N dangling bond (backed by three Al) with O in place of the N near the interface of Al2O3 on Al0.25Ga0.75N(0001), 1.3 Å deep in Al0.25Ga0.75N, interface 2, N-face (000-1) Al0.25Ga0.75N/Al2O3 by r2SCAN (remark: one site in one model; not checked against measurements) -> passivation reaction energy (negative if exothermic) exchanging atoms with O2 molecules and N2 molecules (Fermi level at mid-gap of Al0.25Ga0.75N) -4.38 eV